DFT results

r²SCAN+rVV10 predicts that AlMe2(OiPr) adsorbed on a free monolayer of h-BN (molecular adsorption, coverage 0.74 nm⁻²) has a surface distortion energy of 1.33 eV, an adsorbate distortion energy of 0.59 eV, an adsorbate-surface interaction energy relative to the deformed fragments of -2.59 eV and a nonlocal dispersion component of E_ads of -0.45 eV.
HSE06 on r²SCAN geometries gives an O atom (bonded to 1 In, 1 Ga and 2 Zn; 2.77 Å from the defect) at an O vacancy holding one H (charge +1; as H on metal; the missing O was bonded to 1 In, 1 Ga and 2 Zn; nearest metals Ga at 1.9 Å, In at 2.3 Å, Zn at 2.6 Å, Zn at 3.1 Å and In at 3.6 Å) in non-crystalline InGaZnO4 (remark: such values missed their lab check; a learned potential made the glass; includes a lasting rearrangement of the glass) a C_Q (e²qQ/h) of ¹⁷O of -2.66 MHz.
HSE06 ΔSCF on r²SCAN+rVV10 geometries predicts that a C atom (in C5H7O2; bonded to H and 2 C) of reacted acetylacetone (enol) (split into C5H7O2 (on Si) and H (on O)) on dehydrated amorphous SiO2 with strained, exposed Si sites and 1.4 free OH/nm² (θ = 0.69 nm⁻²) (remark: not checked against measurements; one small patch, and a learned potential made the glass; the surface is metastable, as it has a lower form; other products may be lower) has a C 1s core-level shift with respect to the C bound to H and 2 C atoms in gaseous Hacac of 0.83 eV.
r²SCAN+rVV10 gives the ligand transfer O* + TiF4 → O-TiF3* + F*, which hands F to a top Zn atom (originally bonded to 3 O) on bare wurtzite ZnO(10-10) (1.34 nm² cell) (remark: not checked against measurements; the ligand ends on another atom) a reaction energy from the separated reactants to the product of -2.43 eV.
ωB97M-V/SMD//B3LYP-D4 predicts that the second intermediate in the aqueous cleavage of the Si-Ge bond of SiH2F-GeH3 (a cluster model of SiGe) by OH⁻ (3 further explicit waters, etchant at 1 mol/L, associative path; at this point: with the bond broken and a new group on the center) has a partial charge on the central Si from IAO population analysis of 1.44 e, a partial charge on the leaving germanium from intrinsic atomic orbital analysis of -0.40 e and a Si-O WBO (newly formed bond) of 0.84.
r²SCAN+rVV10 gives a hexagonal wurtzite GaN(0001) slab between the Hf-terminated (111) surfaces of two HfN electrodes shorted together (8 cation planes thick, rock-salt HfN strained to fit the film, single domain, planes counted from the interface that the polarization points away from) (remark: not checked against measurements; an interface reacted) a N(E_F) in cation plane 1 of 0.10 per eV per cation, a N(E_F) in cation plane 2 of 0.011 per eV per cation, a N(E_F) in cation plane 3 of 0.0013 per eV per cation, a N(E_F) in cation plane 4 of 0.00037 per eV per cation, a N(E_F) in cation plane 5 of 0.00091 per eV per cation and a N(E_F) in cation plane 6 of 0.0047 per eV per cation.
CCSD(T)//ωB97X-D3(BJ) gives the gas-phase dissociative electron attachment e⁻ + acnac → CH3NCCHC(O)CH3 + CH3⁻ (parent molecule: the neutral radical of the 4-methylamino-3-penten-2-onato ligand) (remark: not checked against measurements) a 0 K thermochemical limit for the reaction of 1.54 eV.
DD-r²SCAN gives Ir_Ga in hexagonal GaN (total spin moment of 1 μB in the +1 charge state and 2 μB in the 0 charge state) (remark: from an extrapolated curve; such barriers missed their lab check, and real ones can be far lower) an E_b,n (classical, CC diagram, q = +1 before capture) of 0.58 eV and a classical barrier to hole trapping by the defect in charge state 0, from configuration-coordinate curves of 0.95 eV.
B2GP-PLYP-D3(BJ)//ωB97X-D3(BJ) gives the gas-phase ion-pair formation e⁻ + CF3SO3H → SO2(OH)⁻ + CF3⁺ + e⁻ (parent molecule: trifluoromethanesulfonic acid) (remark: not checked against measurements) a 0 K thermochemical limit for the reaction of 8.62 eV.
DD-PBE0 predicts that vacant O site in amorphous In2O3 (sample #1, 180 atoms) (remark: a learned potential made the glass; not checked against measurements; corrected for the glass's own relaxation; a lower path may be missing) has a migration energy for long-range transport measured from the global-minimum site, charge state +2 of 0.93 eV.
rev-vdW-DF2 predicts that the band of the Si-Cl stretch of Cl bonded to Si (mixed with the Si-Si stretch of Si bonded to three Cl and Si; one mode per cell) at the reacting site after the step SiCl2(g) + Cl* → SiCl3* (at a surface Si atom) on Cl-capped (001) face of silicon with 2×1 periodicity (slab model with a cell area of 2.4 nm²) (remark: the product may have lower forms) has an average length of the stretching bonds of 2.063 Å.
CCSD(T)//ωB97X-D3(BJ) gives the gas-phase dissociative electron attachment e⁻ + InOBr → InO + Br⁻ (remark: not checked against measurements) a 0 K thermochemical limit for the reaction of -0.44 eV.